Simulation summary

Q: What does ωB97X-D3(BJ) give for gaseous P4 (name: tetraphosphorus)?
A: The Hirshfeld charge on each P atom is 0.00 e.